First-principles data

C8H18ClLiN2O4 (#43)
functional: r2SCAN+rVV10
N NQCC (absolute value): 1.69 MHz
highest pure quadrupole resonance frequency of nitrogen: 1.28 MHz
principal EFG component V_zz at the Cl site: -0.83 ×10²¹ V/m²
(V_xx − V_yy)/V_zz at the Cl site: 0.50
Cl NQCC (absolute value): 1.63 MHz
highest pure quadrupole resonance frequency of chlorine: 0.850 MHz

CoSn2 (#12)
functional: DFT-r2SCAN
average interband ε₂ between 800 and 2500 nm: 38

BaGdAgSe2S (#63)
functional: r2SCAN+rVV10
average on-site plus induced spin moment μ_s per Gd: 7 μB

TiBe3 (#166)
functional: DFT-r2SCAN
interband part of Im ε(ω) at a photon energy of 0.5 eV: 49
interband part of Im ε(ω) at a photon energy of 0.75 eV: 39
interband part of Im ε(ω) at a photon energy of 1 eV: 33
interband part of Im ε(ω) at a photon energy of 1.25 eV: 26
interband part of Im ε(ω) at a photon energy of 1.5 eV: 23
interband part of Im ε(ω) at a photon energy of 2 eV: 19